First-principles data

Q: What does r2SCAN+rVV10 give for a surface Ta atom (bonded to 10 Ta, and to C and F of the adsorbate; 0.1 Å above the adsorbate-free surface's top heavy atom; one of 3 alike) beside reacted hexafluorobutadiene (split into 4 × F (on Ta) and C4F2 (on Ta)) on clean Ta(110) (surface concentration Γ = 0.81 nm⁻²) (remark: other products may be lower)?
A: The shortest bond length Ta-Ta is 2.83 Å, the longest bond length Ta-Ta is 3.33 Å, the bond length Ta-C (to the adsorbate) is 2.21 Å and the bond length Ta-F (to the adsorbate) is 2.25 Å.